1. In3Al2GaP3As3 (Cm), (010) surface plane, 12.3 Å slab: MS2 calculated E_gap 1.35 eV